Task: estimate the PBE0-D3(BJ)//ωB97X-D3(BJ) result for the gas-phase dissociative electron attachment e⁻ + Y(NEtMe)2(OH) → Y(NEtMe)2⁻ + OH (remark: not checked against measurements).
Answer: thermochemical threshold energy at 0 K 4.60 eV

Task: estimate the ωB97M-V//ωB97X-D3(BJ) result for the gas-phase dissociative electron attachment e⁻ + Hf(OMe)4(SMe2) → Hf(OMe)4⁻ + Me2S (remark: not checked against measurements).
Answer: thermochemical threshold energy at 0 K 1.19 eV

Q: What does PBE0-D3(BJ)//ωB97X-D3(BJ) give for the gas-phase dissociative ionization e⁻ + Pt(CO)3(PMe3) → Pt(CO)2(PMe3)⁺ + CO + 2 e⁻ (remark: not checked against measurements)?
A: The thermochemical threshold energy at 0 K is 7.82 eV.

Q: What does CCSD(T)//ωB97X-D3(BJ) give for the gas-phase dissociative ionization e⁻ + LaCl3(NHMe2) → LaCl2(NHMe2) + Cl⁺ + 2 e⁻ (remark: not checked against measurements)?
A: The thermochemical threshold energy at 0 K is 18.53 eV.

Q: What does CCSD(T)//ωB97X-D3(BJ) give for the gas-phase dissociative ionization e⁻ + LaPhCl2 → LaCl2⁺ + Ph + 2 e⁻ (remark: not checked against measurements)?
A: The thermochemical threshold energy at 0 K is 9.39 eV.

Q: What does r²SCAN-D4//ωB97X-D3(BJ) give for electron-attachment-induced NCO loss from gas-phase La(NCO)3 giving La(NCO)2⁻ (remark: not checked against measurements)?
A: The thermochemical threshold energy at 0 K is 3.77 eV.

Q: What does PBE0-D3(BJ)//ωB97X-D3(BJ) give for the gas-phase dissociative ionization e⁻ + TiEt4 → TiEt3⁺ (rearranged) + C2H5 + 2 e⁻ (remark: not checked against measurements)?
A: The thermochemical threshold energy at 0 K is 7.85 eV.

Task: estimate the ωB97M-V//ωB97X-D3(BJ) result for the gas-phase dissociative ionization e⁻ + Ru(NH2)(hfac)(CO)2 → Ru(NH2)(CO)2 + hfac⁺ (rearranged) + 2 e⁻ (hfac: hexafluoroacetylacetonato) (remark: not checked against measurements).
Answer: thermochemical threshold energy at 0 K 13.58 eV

Q: What does B2GP-PLYP-D3(BJ)//ωB97X-D3(BJ) give for the gas-phase ion-pair formation e⁻ + Ni(allyl)(hfac) → Ni(hfac)⁻ + allyl⁺ + e⁻ (hfac: hexafluoroacetylacetonato) (remark: not checked against measurements; a ground state's spin is unsure; spin-contaminated; an electronic state is unsure)?
A: The thermochemical threshold energy at 0 K is 10.08 eV.

Q: What does PBE0-D3(BJ)//ωB97X-D3(BJ) give for the gas-phase dissociative ionization e⁻ + SiH3(SMe) → SiH3 + SMe⁺ (rearranged) + 2 e⁻ (remark: not checked against measurements)?
A: The thermochemical threshold energy at 0 K is 11.48 eV.

Q: What does CCSD(T)//ωB97X-D3(BJ) give for the gas-phase ion-pair formation e⁻ + SnCl4(OH2) → SnCl4⁻ + H2O⁺ + e⁻ (remark: not checked against measurements)?
A: The thermochemical threshold energy at 0 K is 10.44 eV.

Q: What does B2GP-PLYP-D3(BJ)//ωB97X-D3(BJ) give for the gas-phase dissociative ionization e⁻ + TiCl4(thf) → TiCl4 + THF⁺ + 2 e⁻ (thf: tetrahydrofuran) (remark: not checked against measurements)?
A: The thermochemical threshold energy at 0 K is 9.98 eV.